DFT results

According to r²SCAN-D4/SMD//B3LYP-D4 with no outer waters, the complex formation step [YF5(H2O)]²⁻ + F⁻ ⇄ [YF6]³⁻ + H2O in aqueous medium (remark: the same calculation in ωB97M-V/SMD missed its lab check; the method's mean absolute error on like measurements is 8.8 log units) has a common logarithm of the equilibrium binding constant at 25 °C of 8.3.

According to ωB97M-V/SMD//B3LYP-D4 with no outer waters, the ligand-exchange equilibrium [Ru(H2O)6]²⁺ + C2H8N2 ⇌ [Ru(C2H8N2)(H2O)4]²⁺ + 2 H2O in water (ligand, in any protonation state: ethylenediamine) (remark: this method missed its lab check; the method's mean absolute error on like measurements is 8.1 log units) has a common logarithm of the equilibrium binding constant at 25 °C of 22.3 and a ΔG°_rxn(25 °C) of -127.3 kJ/mol.